Experiment gives unstrained ZrN (NaCl type, Fm-3m) a band gap of 0 eV (a metal, no gap). We ran optB88-vdW on B1 ZrN (+1.5% uniaxial strain parallel to [001]) and found that its computed electronic band gap is 0.0 eV.

When minrecordite (CaZnC₂O₆) is calculated with GW (G0W0 from PBE), the computed electronic band gap is 6.9 eV.

When tetragonal titanium niobium boride TiNbB₂ (P4/mmm) (in the TiNbC₂ lattice) is calculated with PBE, the computed electronic band gap is 0.0 eV.

We ran HSE06@PBE on rhombohedral hafnium tin oxide HfSnO₄ (R3̄m) (external pressure of 5 GPa) and found that its computed electronic band gap is 4.0 eV.

When orthorhombic barium titanium tin oxide Ba₃Ti₂SnO₉ (Pmm2) is calculated with PBE, the computed electronic band gap is 2.2 eV.

When AgAl5 (C2/m) is calculated with RPBE, the computed electronic band gap is 0.0 eV.

When tetragonal Ti-Ta-Co-Ni compound Ti₂Ta₂Co₅Ni (P4mm) is calculated with LDA, the computed electronic band gap is 0.0 eV.

We ran PBEsol on SrCaScTcO6 (F-43m) and found that its computed electronic band gap is 0.0 eV.

When monoclinic lithium tantalum oxide Li₅TaO₅ (C2/m) is calculated with HSE06@PBE, the computed electronic band gap is 5.6 eV.

When WO3 (hexagonal, P6/mmm) is measured, the optical gap is 3.17 eV (nanostructure, hydrothermal nanosheet film grown with 20% ethanol, UV-Vis Tauc plot). We ran HSE06@PBE on h-WO₃ (P6/mmm) (+1.5% shear, axes [112̄0] and [11̄00]) and found that its computed electronic band gap is 2.2 eV.

When trigonal ordered Zn₀.₅Hg₀.₅Se₀.₅Te₀.₅ (P3m1) is calculated with WC, the computed electronic band gap is 0.0 eV.

In experiments on SiC (F-43m), the band gap is 2.2 eV (3C, bulk). We ran PBE on 3C-SiC and found that its computed electronic band gap is 1.4 eV.